DFT results

crystal; space group; case; method; remark; net spin magnetisation per cell [μ_B]; maximum local spin moment [μ_B]
squaric acid (C2HO2); -; point defect Br_O (site 4 of 4), 1/16 substitution; vdW-DF; -; 1; 0.358
KMgCl3; P4/mbm; neutral Cl vacancy (2-fold site), 40-atom cell; r²SCAN+rVV10; -; 1; 0.057
monoclinic lanthanum tantalate; P21/c, #14; point defect C_O (site 4 of 4), 1/16 substitution; PBEsol; -; 2; 1.021
rubidium indium molybdate; P-3m1, #164; neutral point defect Rb_i, 36-atom host supercell; TM; -; 1; 0.142
HfSnS3Se; P-1, #2; point defect N_S (site 1 of 3), 1/12 substitution; rVV10; -; 0.961; 0.611
Cs2MnSnTe4; P-1, #2; point defect Fe_Mn, 1/4 substitution; PBEsol; -; 19; 4.242
ordered Sc0.125In0.75Ga0.125N; Pm, #6; neutral point defect N_i, 32-atom host supercell; r²SCAN+D3(BJ); -; 1; 0.305
ordered MoS1.25Se0.75; P3m1, #156; point defect Sb_S (site 1 of 5), doped with 6.67% antimony; r²SCAN+D3(BJ); doubtful; 0.495; 0.085
Ni3Sb4O6F6; I-43m, #217; point defect N_O, 1/12 substitution; PBEsol; "not the ground state; doubtful: the moment doesn't fit the electron count, so bands are partly filled on this k-mesh"; 10.69; 1.626
Ga6Al2NP7; Pm; neutral P vacancy (site 5 of 7), 32-atom cell; PBEsol; doubtful; 0.333; 0.047
delafossite copper gallium oxide; -; point defect Hg_Ga, doped with 25% mercury; r²SCAN+D3(BJ); doubtful: the moment doesn't fit the electron count, so bands are partly filled on this k-mesh; 0.781; 0.132
monoclinic yttria; C2/m, #12; point defect As_O (site 5 of 5), 1/18 substitution; r2SCAN; -; 1; 0.444